{"compound": "C₁₂H₁₀I₂ZnN₂O₄", "space_group": "P1̄, No. 2", "method": "r2SCAN+rVV10", "calculated band-gap energy [eV]": 1.7}